PET-OMAD-S+D3(BJ) (machine-learned potential) predicts that MgCdZnTe3 in Imm2, No. 44 has a cell volume per atom of 30.6 Å^3/atom.

r2SCAN gives the (10-10) surface of MgHfSn2 in R-3m, No. 166 (3.8 Å thick) (remark: doubtful) a density of states within about 0.2 eV of the Fermi energy of 0.702 states/eV per atom.